Calculated properties

compound	symmetry	method	formation enthalpy [eV per atom]
Pd3AuO6	Cmmm	r2SCAN	-0.40
monoclinic I₆K₂NaRb₃	C2/m, #12	r²SCAN+rVV10	-1.65
Sc2ZnAs	Amm2	r2SCAN	-0.90
monoclinic CsGaSb₂	C2/c, #15	r²SCAN+rVV10	-0.41
Sc3Ru2Si3	Cmcm	r2SCAN	-0.94
LiGdW2O8	P2/c	r2SCAN	-2.72
monoclinic MnNa₂S₆Sc₂	C2/m, #12	r2SCAN	-1.62
monoclinic Br₅HgRbSr	C2/c, #15	r²SCAN+rVV10	-1.57
Au7ZnIn2Sb2	I4/mmm	r2SCAN	-0.09
trigonal PdSr₂Zn₆	P3̄m1, #164	r2SCAN	-0.28
tetragonal Au₂CrMn	I4̄m2, #119	r2SCAN	-0.24
orthorhombic BaIn₃Mg₂	Cmcm, #63	r2SCAN	-0.33
Mg3HfIn4	I4/mmm	r2SCAN	-0.13
cubic F₆PaZn	Fm3̄m, #225	r2SCAN	-3.51
trigonal As₂O₈ScTl₃	P3̄m1, #164	r2SCAN	-1.71
cubic Dy₆Zn₂₃	Fm3̄m, #225	r2SCAN	-0.36
monoclinic CrRu₃Ta₆	P2₁/m, #11	r2SCAN	-0.30
rhombohedral Hf₂Ir₄MgZr	R3̄m, #166	r2SCAN	-0.89
orthorhombic Ru₅Si₃Zr₂	Cmc2₁, #36	r2SCAN	-0.74
Mn2ZrTaO8	Cmmm	r²SCAN+U	-2.70
tetragonal AuNb₂Ru	I4/mmm, #139	r2SCAN	-0.20
LiAgMnCl6	P-31c	r²SCAN+U	-1.16
tetragonal BrCrO₃Sr₂	P4/nmm, #129	r²SCAN+U+rVV10	-2.76
tetragonal Al₂RhZn	I4̄m2, #119	r2SCAN	-0.57
NiCu4	R-3m	r2SCAN	0.01
tetragonal BiNi₅Si	P4/mmm, #123	r2SCAN	-0.07
orthorhombic AlBi₂Cs₃	Ibam, #72	r²SCAN+rVV10	-0.49
tetragonal Ni₁₅Ti₄Zn	P4/mmm, #123	r2SCAN	-0.40
CsNCl	P21/c	r²SCAN+rVV10	-1.50
orthorhombic Co₆Sn₅Y₃	Immm, #71	r2SCAN	-0.33
orthorhombic Ag₅AlZn	Cmcm, #63	r2SCAN	0.01
Ca6RuN5	Cmcm	r2SCAN	-0.86